rearranged amorphous Si3N4 with NH2 and NH groups, one impact of a neutral 50 eV Ar atom, tilted 75° from normal incidence, impact parameter 0.93 Å relative to H 0.8 Å under the top and 1.55 Å relative to N 1.4 Å under the top, 0 K, depth referenced to the highest host atom (negative above) / r2SCAN molecular dynamics (remark: one trajectory, not a mean; a learned potential made the glass) / nearest-neighbor distance of the projectile at t = 22.6 fs 1.92 Å / nearest-neighbor distance of the projectile at t = 27.2 fs 2.18 Å / nearest-neighbor distance of the projectile at t = 54.4 fs 3.15 Å / nearest-neighbor distance of the projectile at t = 81.6 fs 2.03 Å / nearest-neighbor distance of the projectile at t = 108.7 fs 2.21 Å / nearest-neighbor distance of the projectile at t = 135.8 fs 3.32 Å
(100)-oriented Si slab with a 2×1 reconstruction and every dimer atom singly terminated by Cl, one impact of a neutral 50 eV Kr atom, incident at 0° to the surface normal, trajectory 1.91 Å and 0.14 Å from two Si atoms at 1.2 Å and 2.5 Å below the top respectively, 0 K slab, depth zero at the host's highest atom and increasing inward / r2SCAN molecular dynamics (remark: one trajectory, not a mean) / nearest-neighbor distance of the projectile at t = 796.2 fs 4.08 Å